{"compound": "monoclinic ZrO₂", "space_group": "#14", "system": "Ga-Nb pair (Ga_Zr–Nb_Zr), charge -1, spin 1/2, about C1 symmetry, nucleus: O with 1 Nb at 2.00 Å and 2 Zr at 2.10 to 2.14 Å, 2.0 Å from the atom with the most spin", "method": "HSE06", "remark": "the sign means little, as η is near 1", "oxygen-17 quadrupole coupling constant (QCC) [MHz]": -1.43, "η": 0.90}
{"compound": "monoclinic HfO₂", "space_group": "#14", "system": "Si-Si pair (Si_Hf–Si_Hf), charge -1, spin 1/2, about C1 symmetry, nucleus: O with 3 Hf at 2.09 to 2.15 Å, 2.75 Å from the atom with the most spin", "method": "r²SCAN on HSE06 geometries", "remark": "this charge is never the stable one", "oxygen-17 quadrupole coupling constant (QCC) [MHz]": 0.61, "spin density integrated over the atom's Voronoi cell [electrons]": 0.065}
{"compound": "ordered Hf₀.₅Zr₀.₅O₂", "space_group": "#7", "system": "W-vacancy pair (W_Hf–v_Zr), polar orthorhombic phase, Hf and Zr in alternate (001) planes, charge -3, spin 1/2, about C1 symmetry, nucleus: O with 1 W at 1.77 Å and 1 Zr at 2.20 Å, 1.77 Å from the atom with the most spin", "method": "r²SCAN on HSE06 geometries", "oxygen-17 quadrupole coupling constant (QCC) [MHz]": 1.37, "spin density integrated over the atom's Voronoi cell [electrons]": -0.016}
{"compound": "α-quartz SiO₂", "system": "Ag dopant on a Si site (Ag_Si), charge +1, spin 1, about C1 symmetry, nucleus: O with 1 Si at 1.63 Å and 1 Ag at 1.89 Å, 2.88 Å from the atom with the most spin", "method": "r²SCAN on HSE06 geometries", "remark": "a lower, rearranged state exists; may be spin-contaminated", "oxygen-17 quadrupole coupling constant (QCC) [MHz]": -8.18, "spin density integrated over the atom's Voronoi cell [electrons]": -0.089}
{"compound": "alpha-Al₂O₃", "space_group": "#167", "system": "Ca-Ga pair (Ca_Al–Ga_Al), charge 0, spin 1/2, about C1 symmetry, nucleus: O with 2 Al at 1.87 to 1.93 Å, 1 Ga at 1.93 Å and 1 Ca at 2.15 Å, 2.18 Å from the atom with the most spin", "method": "r²SCAN on HSE06 geometries", "oxygen-17 quadrupole coupling constant (QCC) [MHz]": -4.65, "spin density integrated over the atom's Voronoi cell [electrons]": 0.350}
{"compound": "anatase TiO₂", "space_group": "#141", "system": "F-Y pair (F_O–Y_Ti), charge +1, spin 1/2, about C2v symmetry, nucleus: O with 3 Ti at 1.92 to 1.99 Å, 2.69 Å from the atom with the most spin, mean of 4 alike", "method": "HSE06", "remark": "a lower, rearranged state exists; the sign means little, as η is near 1", "oxygen-17 quadrupole coupling constant (QCC) [MHz]": 1.18, "η": 0.96}